DFT results

Compound & Space group & Case & Theory & Calculated minimum direct band gap [eV] \\
\hline
Ruddlesden-Popper dibarium stannate & I4/mmm & - & MN15-L & 3.787 \\
delafossite copper aluminum dioxide & R-3m & biaxially strained by -3% in the (11-20) plane & mTASK & 3.244 \\